First-principles data

Q: What does optB88-vdW give for a (11-20)-oriented surface of strontium bismuth oxide SrBi2O6 in P-31m (film thickness 8.4 Å)?
A: The electron affinity is 6.47 eV.

Task: estimate the MS1 result for intermetallic Ba2AgIn3Sn4 in C222.
Answer: density of states within about 0.4 eV of the Fermi energy 0.346 states/eV per atom